Simulation summary

When the step Rh(acac)3* → Rh(CH3C(O)CHC(CH2)O)(acac)2* + H* on the (211) face of rhodium precovered by 5.6 NH adsorbates per nm² (1.78 nm² cell, acac: acetylacetonate) is calculated with r2SCAN+rVV10//rev-vdW-DF2 (remark: the same calculation in rev-vdW-DF2 missed its lab check on clean surfaces' barriers; the slab's lower magnetic state isn't used; it binds differently on the clean surface), the ΔΔE_TS (covered − clean, each vs. gas phase) is 2.16 eV.
We ran DFT (r2SCAN) on a Ga atom (bonded to 4 O; 3.40 Å from the defect) at interstitial H (charge -1; as H on metal; nearest metals Ga at 1.7 Å, Ga at 1.8 Å, Ga at 2.6 Å, Zn at 2.7 Å and In at 3.1 Å) in amorphous 1:4:1 indium-gallium-zinc oxide (remark: such values missed their lab check; a learned potential made the glass; usually not the lowest form at this charge; the sign means little, as η is near 1) and found that its nuclear quadrupole coupling constant C_Q of ⁷¹Ga is -4.4 MHz and its asymmetry η_Q of the quadrupole coupling tensor is 0.96.
We ran r2SCAN+rVV10 on Ca/Ti co-substituted AlN in the layered hexagonal phase, kept flat, with cation-site fractions of 8.33% and 8.33%, respectively (clamped to the wurtzite phase's (0001) plane at +2% biaxial strain, one quasi-random Al40Ca4Ti4N48 cell) and found that its Al effective coordination number is 3.9, its mean interatomic distance from Al to its bonded neighbors is 1.886 Å, its Ca effective coordination number is 4.7, its mean interatomic distance from Ca to its bonded neighbors is 2.171 Å, its Ti effective coordination number is 4.5 and its mean interatomic distance from Ti to its bonded neighbors is 1.952 Å.
When Mo on In's site next to a vacancy of In in bixbyite In2O3 (Ia-3) (on the In site with 6 O neighbours at a mean 2.19 Å and the In site with 6 O neighbours at a mean 2.19 Å, net spin 0 μB at charge +2 and 1 μB at charge +1, in a metastable form at charge +1) is calculated with hybrid DFT (HSE06) (remark: one charge is never the lowest (negative U); the host also self-traps holes; such barriers missed their lab check, and real ones can be far lower), the classical activation energy for hole capture at charge +1, from the CC diagram is 0.37 eV.